First-principles data

HSE06+D3(BJ) gives 2H-WSe₂ (-3% [11-20] uniaxial strain) a calculated minimum direct energy gap of 2.120 eV. As measured, unstrained WSe2 (2H, P63/mmc) has a smallest direct gap of 1.73 eV.
r2SCAN predicts that Ba3WO6 (C2/m) has an average distance from Ba to its 5 nearest neighbors of 2.678 Å.
PBEsol+SOC gives CrBr2Cl (P1) a highest spin moment of any atom of 2.902 Bohr magnetons and a magnitude of the largest atomic orbital magnetic moment of 0.008 Bohr magnetons.
PBEsol0 predicts that Ba₂STe (R-3m, no. 166) has a calculated minimum direct energy gap of 3.333 eV.